Simulation summary

At the transition-state theory on rev-vdW-DF2//r²SCAN+rVV10 (no better than guessing on published processes) level, the initial uptake of HfCl4 after the inhibitor pyrrole (100 Pa; a full layer wherever it stays) on bare W(110) surface versus an amorphous Si3N4 surface with 4.3 NH2 per nm² and 4.3 NH per nm² (precursor pressure at the surface 10 Pa) (remark: this method missed its lab check on sticking probabilities; first steps on ideal surfaces, not a film's selectivity; one patch of a glass that a learned potential made; the slab has a lower form; this approach missed its lab check on selectivity; uptake on Si3N4 is rough; uptake on W(110) may be too low) shows a log10 of the uptake rate ratio of W(110) to Si3N4 at 150 °C of -13.7, a log10 of the uptake rate ratio of W(110) to Si3N4 at 250 °C of -12.1 and a log10 of the uptake rate ratio of W(110) to Si3N4 at 350 °C of -11.0.